Simulation summary

crystal	system	method	minimum Hirshfeld spin population on a single NH group	max. Hirshfeld spin population per NH group
gaseous borazine⁺	doublet, cation of: borazine	ωB97X-D3(BJ)	0.08	0.73